V3B2 on AlN(000-1) / r2SCAN with HSE06 band edges (remark: this method failed its lab check) / Ec − EF at the interface: 2.44 eV / EF − Ev at the interface: 3.17 eV
Y deposited on 6H-SiC (0001) / r2SCAN with HSE06 band edges (remark: this method failed its lab check) / Ec − EF at the interface: 1.05 eV / EF − Ev at the interface: 1.86 eV